First-principles data

Compound, Space group, System, Functional, Remark, Surface energy [J/m2]
MnSb4, C2/m, "(110) surface, 7.9 Å film", RPBE, doubtful: it includes the strain energy of another functional's geometry, 0.49
CoPtSi4(11-20), #166, slab thickness = 7.7 Å, DFT (PBEsol), -, 1.60